Simulation summary

Compound, System, Functional, Remark, Trap level Et(-1/-2) measured from EV of the WS2 monolayer [eV]
sulfur vacancy with an added fluorine atom near the interface of amorphous HfO2 deposited on monolayer WS2, "interface 1, 1.5 Å deep in the monolayer WS2", TASK, one site in one model; a metastable level in HSE06; includes a wider rearrangement of the stack; its depth differs with its charge; the same calculation in HSE06 missed its lab check, 1.76